DFT results

compound  symmetry  method  clamped-ion B under isotropic strain [GPa]
NiSi₂  Fm3̄m, no. 225  r2SCAN meta-GGA  159
N₂TaTi  I4₁/amd, no. 141  r2SCAN meta-GGA  323